{"compound": "CoAl(110)/AgTaF6(102) contact", "method": "r2SCAN+rVV10 with HSE06 band edges", "remark": "this method failed a lab check: a barrier's change between two metals on one substrate", "electron Schottky barrier [eV]": 2.25, "hole Schottky barrier [eV]": 2.95}
{"compound": "monolayer GeS on Mo(111)", "method": "r2SCAN+rVV10 with HSE06 band edges", "remark": "the sheet didn't stay whole; this method failed a lab check: a barrier's change between two contacts, against spectra", "electron Schottky barrier [eV]": 1.342, "hole Schottky barrier [eV]": 1.058}
{"compound": "cubic GeTe(100)/BeO(10-10)", "method": "r2SCAN+rVV10", "interfacial work of separation [J/m2]": 0.54, "minimum interfacial distance [Å]": 2.67, "interfacial dipole [eV]": -0.07}
{"compound": "NdGa2(0001)/CeO2(111)", "method": "r2SCAN+rVV10", "minimum interfacial distance [Å]": 2.24, "interfacial dipole [eV]": -1.30}
{"compound": "amorphous HfO2 covered by crystalline HfWN2", "method": "r²SCAN", "remark": "a learned potential made the glass; this method failed its lab check", "Φ_m,eff [eV]": 4.422}
{"compound": "Ru in the Cu matrix (T = 600 K)", "method": "r²SCAN", "GB segregation free energy [eV]": -0.176, "segregation energy at the most favorable site [eV]": -0.251, "misfit volume ΔV [Å3]": 3.059}
{"compound": "Sc on diamond(111)", "method": "r²SCAN", "energy per unit interface area [J/m2]": 1.37}
{"compound": "CoGe(001)/SrS2(001)", "method": "r2SCAN+rVV10", "minimum interfacial distance [Å]": 2.09, "interfacial dipole [eV]": -1.50}
{"compound": "P-4m2 InGaSb2(100) [zincblende (110)] on Imma Zn2SnO4(100) [spinel (110)]", "method": "r2SCAN+rVV10 with HSE06 band edges", "valence-band edge of InGaSb2 above that of Zn2SnO4 [eV]": 2.40, "conduction-band edge of InGaSb2 above that of Zn2SnO4 [eV]": -0.31}
{"compound": "Re(10-10)/triclinic HfZrO4(110) [baddeleyite (110)]", "method": "r2SCAN+rVV10", "minimum interfacial distance [Å]": 1.96, "interfacial dipole [eV]": 1.40}
{"compound": "YAlxLu1−xO3 (x = 0.25)/LaGaxSc1−xO3 (x = 0.5) heterojunction, strained to SrTiO3 (001)", "method": "a dielectric-dependent hybrid + SOC", "valence-band edge of YAl0.25Lu0.75O3 above that of LaGa0.5Sc0.5O3 [eV]": 0.439, "theoretical band gap E_g of YAl0.25Lu0.75O3 [eV]": 6.316, "theoretical band gap E_g of LaGa0.5Sc0.5O3 [eV]": 6.711}
{"compound": "Te2O5(001)/tetragonal ZrO2(100)", "method": "r2SCAN+rVV10", "interfacial work of separation [J/m2]": 1.05, "minimum interfacial distance [Å]": 2.08, "interfacial dipole [eV]": 1.01}
{"compound": "ScAlN2(110)/Pt(110)", "method": "r2SCAN+rVV10", "remark": "this method missed its lab check", "bulk static dielectric constant of the film material along the film normal": 10.3, "ion-clamped dielectric constant of the film's bulk crystal perpendicular to the film plane": 5.37}
{"compound": "AlN(10-10)–Rh2Sb interface", "method": "r²SCAN", "energy per unit interface area [J/m2]": 2.17}
{"compound": "LaInO3(100) covered by Pt(111)", "method": "r2SCAN+rVV10 with HSE06 band edges", "electron Schottky barrier [eV]": 2.36}
{"compound": "I4/mmm Pt2Si(100) on Fm-3m BaS(100)", "method": "r2SCAN+rVV10", "remark": "this method failed a lab check: work of separation", "interfacial work of separation [J/m2]": 0.98}
{"compound": "CuAlTe2(001)/InAs(100) heterojunction, coincidence cell 2", "method": "r2SCAN+rVV10 with dielectric-dependent hybrid r2SCAN band edges", "remark": "not checked against measurements", "valence-band edge of CuAlTe2 above that of InAs [eV]": 0.31, "conduction-band edge of CuAlTe2 above that of InAs [eV]": 2.25}
{"compound": "Ni(100)/NiGe(001)", "method": "r2SCAN+rVV10", "interfacial work of separation [J/m2]": 3.77, "minimum interfacial distance [Å]": 2.27, "work function of Ni minus that of NiGe [eV]": 0.47}
{"compound": "AlGaN2(0001)–Li interface", "method": "r²SCAN", "energy per unit interface area [J/m2]": 0.21}
{"compound": "LaS(100)/AlInAs2(001) [zincblende (100)]", "method": "r2SCAN+rVV10", "minimum interfacial distance [Å]": 3.10, "interfacial dipole [eV]": -1.69}
{"compound": "MgTe/HgxMg1−xTe (x = 0.125) heterojunction, strained to CdTe (001)", "method": "HSE06 + SOC", "conduction-band edge of Hg0.125Mg0.875Te above that of MgTe [eV]": -0.282, "valence-band edge of MgTe above that of Hg0.125Mg0.875Te [eV]": -0.197, "theoretical band gap E_g of MgTe [eV]": 2.935, "theoretical band gap E_g of Hg0.125Mg0.875Te [eV]": 2.456}
{"compound": "Sc2Se3(001)/Ga2AsP(100) [zincblende (110)]", "method": "r2SCAN+rVV10", "interfacial work of separation [J/m2]": 1.14, "minimum interfacial distance [Å]": 2.48, "interfacial dipole [eV]": -0.41}
{"compound": "P42/nmc ZrO2(001) on I4/mmm CaO2(001)", "method": "r2SCAN+rVV10", "interfacial work of separation [J/m2]": 0.68, "minimum interfacial distance [Å]": 2.16, "interfacial dipole [eV]": 0.81}
{"compound": "MoP(10-11)/GdGaO3(100) contact", "method": "r2SCAN+rVV10 with HSE06 band edges", "remark": "this method failed a lab check: a barrier's change between two metals on one substrate; 4f levels left out", "electron Schottky barrier [eV]": 2.22, "hole Schottky barrier [eV]": 3.61}